[r2SCAN] LaNiGa6 in #123: worst-axis resistivity scaling figure of merit ρ0 × λ = 30.2 ×10⁻¹⁶ Ω m²
[r2SCAN] Ba2AuSn in #11: DOS(EF) (with SOC) = 0.60 per eV per atom
[r2SCAN] AlNb3(AsO4)6 in R3: stiffness coefficient c11 = 94.8 GPa, stiffness coefficient c12 = 5.3 GPa, stiffness coefficient c13 = 25.4 GPa, stiffness coefficient c33 = 55.2 GPa, stiffness coefficient c44 = 33.6 GPa, stiffness coefficient c14 = -4.3 GPa
[HSE06] Rb3La3NpSe8 in #166: calculated Eg^dir = 2.53 eV
[r²SCAN+U] KCeCdBr6 in #163: E_f = -1.78 eV/atom
[r2SCAN] ZrRu3C in Pm-3m: average Zr Bader charge = 1.76 e, average Ru Bader charge = -0.24 e, average C Bader charge = -1.03 e
[r2SCAN] VCuSb in #129: magnitude of the spin contribution to the vanadium magnetic moment in the presence of SOC = 1.36 μ_B
[r2SCAN] Mg4SnBi in C2/m: real part of the dielectric function at 633 nm = 11, imaginary part of the dielectric function at 633 nm = 12
[r²SCAN shifted to the HSE06 gap] BaSmTcN4 in #11: refractive index for 589 nm light polarised parallel to the b-axis = 2.57, refractive index (589 nm, nearly ⊥ ab plane) = 2.61, principal refractive index at 589 nm (5° from a) = 2.73
[r²SCAN shifted to the HSE06 gap] KNa2Tl3F6 in #12: n∞ = 1.84, high-frequency relative permittivity = 3.37, n(589 nm) = 1.90, static electronic birefringence = 0.133, optical anisotropy Δn (589 nm) = 0.180, constringence = 16
[r2SCAN] LuBe13 in Fm-3c: Lu 5d partial density of states at the Fermi level per eV per Lu atom = 0.54, Lu 4f partial density of states at the Fermi level per eV per Lu atom = 0.003
[r2SCAN] Mg3Pd2Ga7 in #166: worst-axis resistivity scaling figure of merit ρ0 × λ = 18.5 ×10⁻¹⁶ Ω m²
[r²SCAN+U shifted to the HSE06 gap] KFePdO4 in #10: calculated absorption edge offset above Eg = 0.53 eV, threshold energy for direct absorption of 10 per micrometer = 3.72 eV, optical absorption coefficient for vertical transitions at a wavelength of 589 nm = 0.00 per μm, ideal solar cell efficiency η (thickness L = 0.5 μm, direct absorption) = 3.1 %
[r²SCAN+rVV10 shifted to the HSE06 gap] K2RaBr6 in #2: principal refractive index at 589 nm (35° from a) = 1.73, n(589 nm) at 54° from c = 1.75, principal refractive index at 589 nm (53° from b) = 2.92
[r2SCAN] La6Pt13Al4 in #229: average La Bader charge = 1.60 e, average Pt Bader charge = -1.31 e, average Al Bader charge = 1.86 e
[r²SCAN+rVV10] Ba2YUS6 in #14: main component Vzz of the EFG tensor at Ba = -4.31 ×10²¹ V/m², EFG asymmetry parameter η at the Ba site = 0.34, Ba quadrupolar coupling constant CQ (absolute value) = 24.6 MHz, maximum barium nuclear quadrupole resonance (NQR) frequency = 12.5 MHz, main component Vzz of the EFG tensor at Y = 0.97 ×10²¹ V/m², EFG asymmetry parameter η at the Y site = 0.57
[r2SCAN] Cu3P in P-3m1: CIELAB lightness L* = 78, a* = 0.00, CIELAB b* (+ yellow, − blue) = 6, C* = 6
[r²SCAN+U+rVV10] MnSn2Br6 in C2/m: splitting between the top valence band and the next same-spin band = 0.00 eV
[r2SCAN] ordered Hf0.5Ti1.5Mn in #123: G = 39.3 GPa, modulus of elasticity = 101 GPa, Poisson ratio = 0.28, D_calc = 7.31 g cm⁻³, bulk modulus of elasticity = 75.4 GPa, universal elastic anisotropy index = 0.87
[r2SCAN] Cs2MoC2O4S5 in #33: electron effective mass for density of states calculations = 8.7 m0, conduction-band effective DOS at 300 K = 6.5e+20 per cm³, spacing of the two lowest CBs = 0.00 eV, mh = 14 m0, mdh* = 12 m0, Nv at 300 K = 1.1e+21 per cm³
[r2SCAN] U2ScB6C3 in #191: DOS(EF) = 0.42 per eV per atom
[r2SCAN] Ag14ZnAl in #38: Ag 4d partial density of states at the Fermi level per eV per Ag atom = 0.048, Zn 3d partial density of states at the Fermi level per eV per Zn atom = 0.007, Al 3p partial density of states at the Fermi level per eV per Al atom = 0.65
[r2SCAN] LaIr3Pt2 in P6/mmm: G = 97.5 GPa, modulus of elasticity = 256 GPa, Poisson ratio = 0.31, D_calc = 16.9 g cm⁻³, bulk modulus of elasticity = 224 GPa, universal elastic anisotropy index = 0.22
[r²SCAN+rVV10] SrPb2S3 in Immm: b-axis electron effective mass = 0.17 m0, electron effective mass me* along the a direction = 0.61 m0, electron effective mass along c = 0.73 m0
[r2SCAN] Nb2MoRh in #123: average volume of niobium atoms by Bader partitioning = 14.3 Å3, average volume of molybdenum atoms by Bader partitioning = 17.5 Å3, average volume of rhodium atoms by Bader partitioning = 19.2 Å3
[r2SCAN] La2Au4InGe3 in P-4m2: average volume of lanthanum atoms by Bader partitioning = 22.7 Å3, average volume of gold atoms by Bader partitioning = 24.2 Å3, average volume of indium atoms by Bader partitioning = 19.9 Å3, average volume of germanium atoms by Bader partitioning = 18.5 Å3
[r²SCAN+rVV10] HgPdCl6 in #163: E_f = -0.69 eV/atom
[r2SCAN] Li3CmBi2 in #164: unscreened plasma frequency = 0.86 eV, square root of the mean-square Fermi velocity = 4.45 ×10⁵ m/s, product of resistivity and mean free path = 320 ×10⁻¹⁶ Ω m², min. plasma freq. = 0.78 eV, largest principal plasma frequency = 1.01 eV, resistivity scaling figure of merit ρλ for the best axis = 283 ×10⁻¹⁶ Ω m²
[r²SCAN+rVV10] K4Ac3PuS8 in R-3m: conduction-band effective mass = 12.00 m0
[r2SCAN] Y4Sn2Sb in I-42d: total magnetic moment per atom = 0.14 Bohr magnetons per atom
[r2SCAN] TlZnRhF6 in #74: main component Vzz of the EFG tensor at Tl = -4.95 ×10²¹ V/m², EFG asymmetry parameter η at the Tl site = 0.29, main component Vzz of the EFG tensor at Zn = -3.73 ×10²¹ V/m², EFG asymmetry parameter η at the Zn site = 0.00, Zn quadrupolar coupling constant CQ (absolute value) = 11.0 MHz, maximum zinc nuclear quadrupole resonance (NQR) frequency = 3.30 MHz
[r2SCAN] Ba2CaPd4Sn3 in #115, Sn-119 Moessbauer spectrometry: mean IS (vs. CaSnO3 or SnO2) = 1.85 mm/s